Computed values

| Compound | Space group | Method | Result |
|---|---|---|---|
| LaCr4Se8 | R-3m, no. 166 | r2SCAN meta-GGA | calculated VBM–CBM gap 0.00 eV |
| BaGeB2S6 | P1 | r2SCAN meta-GGA | hole mass along an axis tilted 20° from [111] 1.2 m₀; hole mass along an axis tilted 17° from [1−11] 3.6 m₀; hole mass along an axis tilted 21° from [10−1] 6.2 m₀ |
| RbAuH | Cmmm, no. 65 | r²SCAN+rVV10 | electron DOS effective mass 0.43 m₀; effective density of states in the conduction band at room temperature 7.2e+18 cm^-3; energy separation to the next conduction band 2.02 eV; hole effective mass 0.57 m₀; m*_DOS,h 1.5 m₀; effective valence band density of states (300 K) 4.5e+19 cm^-3 |
| NaCr5Se8 | C2/m | r2SCAN meta-GGA | effective valence band density of states (300 K) 6.4e+19 cm^-3; splitting between the top valence band and the next same-spin band 0.07 eV; separation of the valence-band edges of the two spin channels 0.33 eV |
| ZrRuRhAl | F-43m, no. 216 | r2SCAN meta-GGA | cell volume per atom 15.4 Å³/atom |
| La2Cu2Ga | Immm, no. 71 | r2SCAN meta-GGA | absolute value of the nuclear quadrupole coupling constant of copper 27.0 MHz; highest-frequency Cu NQR line 13.5 MHz; principal EFG component V_zz at the Ga site 0.50 ×10²¹ V/m²; EFG asymmetry parameter η at the Ga site 0.62; absolute value of the nuclear quadrupole coupling constant of gallium 2.05 MHz; highest-frequency Ga NQR line 1.09 MHz |
| CdBeTe2 | Pmn21 | r²SCAN+rVV10 | pressure coefficient of the band gap dE_g/dP -71.1 meV/GPa; calculated bandgap volume deformation potential α_V 3.48 eV; calculated hydrostatic deformation potential of the lowest direct gap (dE/d ln V) 3.30 eV; incompressibility K 49.0 GPa |
| NiHfAsO6 | P42nm | HSE06 hybrid DFT | calculated VBM–CBM gap 1.51 eV |
| Y3AlS6 | Cmc21 | r2SCAN meta-GGA | electron band mass 0.80 m₀ |
| InGa2 | Imma, no. 74 | r2SCAN meta-GGA | calculated VBM–CBM gap 0.00 eV |
| RaYAgS3 | C2/m, no. 12 | r²SCAN+rVV10 | principal EFG component V_zz at the Ag site -5.14 ×10²¹ V/m²; EFG asymmetry parameter η at the Ag site 0.47; principal EFG component V_zz at the Ra site -10.9 ×10²¹ V/m²; EFG asymmetry parameter η at the Ra site 0.30; principal EFG component V_zz at the Y site -2.66 ×10²¹ V/m²; EFG asymmetry parameter η at the Y site 0.45 |
| MnGaSe3 | Pnma | HSE06 hybrid DFT | calculated energy gap for one spin direction 2.77 eV |
| MgTiNi14 | P4/mmm, no. 123 | r2SCAN meta-GGA | J_s 0.52 T; spin polarisation P(E_F) -75 % |
| Cs3Ac3PuO8 | R-3m, no. 166 | r²SCAN+U | J_s 0.13 T |
| rubidium hydrosulfide | R3m, no. 160 | r²SCAN+rVV10 | absolute value of the nuclear quadrupole coupling constant of hydrogen 0.159 MHz; highest-frequency H NQR line 0.119 MHz; principal EFG component V_zz at the S site 20.0 ×10²¹ V/m²; EFG asymmetry parameter η at the S site 0.00; absolute value of the nuclear quadrupole coupling constant of sulfur 33.6 MHz; highest-frequency S NQR line 16.8 MHz |
| LaMgCu | P-62m, no. 189 | r2SCAN meta-GGA | NN Mg–Cu separation 2.73 Å; NN La–Cu separation 3.10 Å |